- HCOOH* → CHOH* + O* on acac-precovered Ru(101̄5) (1.8 acac/nm²), 1.69 nm² cell, acac: acetylacetonate: rev-vdW-DF2 (remark: the barrier may be far too high, as the path may not begin at the reactant's lowest pose; the barrier may be too low, as DFT didn't follow the whole path) breaking O-C bond distance at the TS 1.92 Å, ν‡ (magnitude of the imaginary frequency, fixed slab) 227 cm-1, net charge on the adsorbate at the saddle point (Bader partitioning) -0.58 e, zero-point energy contribution to the forward activation barrier -0.03 eV
- cyclo[C(O)CHCH₂CHCHCHCHCH]* → cyclo[CCHCH₂CHCHCHCHCH]* + O* on Rh(100): rev-vdW-DF2 breaking O-C bond distance at the TS 2.31 Å, ν‡ (magnitude of the imaginary frequency, fixed slab) 224 cm-1, net charge on the adsorbate at the saddle point (Bader partitioning) -0.84 e, zero-point energy contribution to the forward activation barrier -0.11 eV